Simulation summary

[PET-MAD-S 1.6 (machine-learned potential)] monoclinic ordered Ga0.25Al0.75N [Cm], ε_biax = -0.5% in the (001) plane: mean atomic volume = 10.6 Å^3/atom
[PBE] GaAlBi2 [P-4m2], -2% uniaxial strain along [001]: mean atomic volume = 33.2 Å^3/atom